Computed values

YTi2N3 [P-3m1], on the lattice of YHf2N3 by PET-OMat-S (machine-learned potential) (remark: without LO-TO splitting) => maximum zone-center phonon frequency (no LO-TO splitting) 454 1/cm
AuBiAs [P3m1, trigonal] by SevenNet-l3i5 (machine-learned potential) (remark: without LO-TO splitting) => maximum zone-center phonon frequency (no LO-TO splitting) 118 1/cm
BaAgBi [P-6m2] by GGA-PBEsol (remark: without LO-TO splitting) => maximum zone-center phonon frequency (no LO-TO splitting) 137 1/cm
Ta2CoIr3 [R-3m, rhombohedral] by SevenNet-0 (machine-learned potential) (remark: without LO-TO splitting) => maximum zone-center phonon frequency (no LO-TO splitting) 305 1/cm